Task: estimate the DFT (r2SCAN) result for Zr2Ni3As3 (space group Pnma).
Answer: mean Bader basin volume V_Bader of Zr 14.0 Å3, mean Bader basin volume V_Bader of Ni 12.1 Å3 and mean Bader basin volume V_Bader of As 19.5 Å3